First-principles data

Ba₃In₂P₄ (C2/c, No. 15), substitutional As on the P site (site 1 of 2), 1 out of 16; GGA-PBEsol; substitutional energy -0.1 eV
Fe₂P₂O₇, (010)-oriented film, ~12 Å thick, outermost Fe replaced by Cr; GGA-PBEsol; maximum spin magnetic moment on a single atom 3.429 μ_B
(110) Sc₃Co₂Pd surface (P4/mmm, No. 123), 4.4 Å slab; BEEF-vdW; net magnetization 0.0 μB per atom
Nb₂Pd₉Sb (P4/mmm, No. 123), neutral vacant Pd site (site 2 of 4), 24-atom host supercell; GGA-PBEsol; density of states within about 0.4 eV of the Fermi energy 0.717 states/eV per atom
high-temperature Ru₂Ge₃, substitutional S on the Ge site (5-fold site), 1 out of 24; PET-OMat-S (machine-learned potential); substitutional energy 0.9 eV
NaNb3O8 (Pmmn), Cl substituting for O (site 4 of 5), 1 in 32; r2SCAN meta-GGA (remark: doubtful: the moment doesn't fit the electron count, so bands are partly filled on this k-mesh); total spin moment ms of the cell 0.659 μ_B; maximum spin magnetic moment on a single atom 0.081 μ_B
La₁₂Y₃In (P4/mmm, No. 123), neutral native In interstitial, 32 atoms per supercell, pure elements as reference; HSE06 hybrid DFT (remark: doubtful: it includes the strain energy of another functional's geometry); energy of formation 0.2 eV
(100) Cs₂PbCl₂At₂ surface (I4/mmm, No. 139), 5.7 Å slab; DFT-LDA; E_vac − E_CBM 3.0 eV
PdCo₇Si₂Ge₂ (Pm, No. 6), neutral Si on the Ge site (site 1 of 2), 24-atom host supercell; r2SCAN meta-GGA; density of states within about 0.4 eV of the Fermi energy 0.611 states/eV per atom; spin polarization ratio near the Fermi energy -40.58 %; total spin moment ms of the cell 11.52 μ_B; maximum spin magnetic moment on a single atom 1.292 μ_B
(010) Ba₂Se₃ surface (Cmc2₁, No. 36), 8.8 Å slab; HSE06 hybrid DFT; IP 5.8 eV
y-Y₂Si₂O₇, substitutional B on the Si site (site 1 of 2), 1 out of 8; HSE06 hybrid DFT; calculated maximum gap around the Fermi energy 4.411 eV; calculated HOMO-LUMO gap 2.522 eV; total spin moment ms of the cell 1 μ_B; maximum spin magnetic moment on a single atom 0.388 μ_B
B1 NpTe, substitutional Br on the Te site, 1 out of 16; HSE06 hybrid DFT; total spin moment ms of the cell 69.72 μ_B; maximum spin magnetic moment on a single atom 4.098 μ_B
Cs2UI6 (P-3m1), (10-10) surface, 14.3 Å film; GGA-PBEsol (remark: doubtful); E_vac − EF 3.8 eV
HCoOCl (P63mc), (11-20) surface, 6.6 Å film; r2SCAN+rVV10; maximum spin magnetic moment on a single atom 2.590 μ_B
K₂MnH₆ (Fm3̄m, No. 225); mTASK; net magnetization 0.3 μB per atom
Mg₃HfTi₂Pd₆ (Cmmm, No. 65); r2SCAN meta-GGA; density of states within about 0.4 eV of the Fermi energy 0.746 states/eV per atom; maximum zone-centre vibrational frequency of the computational cell 267.3 cm⁻¹
Rb₂GeAs₂ (Ibam, No. 72), neutral vacant Rb site, 30-atom host supercell; DD-r2SCANH (remark: doubtful: the k-mesh, or the interpolation on it, may be too coarse); calculated maximum gap around the Fermi energy 1.486 eV; calculated HOMO-LUMO gap 0.386 eV
NiSn₄ (Ccce, No. 68); BEEF-vdW; heat of formation -0.1 eV atom⁻¹
Nb₄AlC₃ MAX phase; r2SCAN+SOC; density of states within about 0.4 eV of the Fermi energy 0.312 states/eV per atom
Re₂Pd₅Cu (I4/mmm, No. 139); r2SCAN meta-GGA (remark: doubtful); net magnetization 0.7 μB per atom
Cs₂Rb₂AgAu₃S₂Se₂ (P1, No. 1); r2SCAN0 (remark: doubtful: the cells may differ in a second way, such as a distortion that only some of them made, so their differences needn't come from the stated change); calculated band gap 3.4 eV
(112̄0) Hf₂N surface (P3̄m1, No. 164), 14.4 Å slab; optB86b-vdW; density of states within about 0.2 eV of the Fermi energy 0.725 states/eV per atom
Fe₄Co₅Al₃ (Imm2, No. 44); PET-OMat-S (machine-learned potential); V/N 12 Å3/atom
(112̄0) delta-Al₃Ni₂ surface, 8.0 Å slab; PET-OMat-S (machine-learned potential); γ_surf 1.6 J m⁻²
(100) Cu₃Sn surface (I4/mmm, No. 139), 5.7 Å slab; GGA-PBEsol; E_vac − EF 4.6 eV
GaAl₂N₂As (P3m1, No. 156), substitutional Cd on the Al site (site 3 of 4), 1 out of 16; rMS-RPBEl; density of states within about 0.4 eV of the Fermi energy 0.076 states/eV per atom
CaYNi2As2 (P-3m1), Zr substituting for Ca, 1 in 4; r2SCAN meta-GGA; substitutional energy 0.3 eV
BaScTe₃ (C2/m, No. 12); GGA-PBEsol; bulk elastic modulus 28 GPa
scheelite-type SrMoO₄ (I4₁/a, No. 88), substitutional Ti on the Sr site, 1 out of 8; r2SCAN+D3(BJ)-ATM; total spin moment ms of the cell 2 μ_B; maximum spin magnetic moment on a single atom 1.315 μ_B
Cs₅Hg₁₉ (I4/m, No. 87); MS0 (remark: doubtful: it includes the strain energy of another functional's geometry); heat of formation -0.3 eV atom⁻¹
TiPd₈ (I4/mmm, No. 139), neutral N interstitial, 27-atom host supercell; r2SCAN meta-GGA; maximum change in position of a host atom 0.131 Å
CdSbI (P2₁/m, No. 11), freestanding sheet, layer count 2; rVV10; E_vac − E_CBM 5.1 eV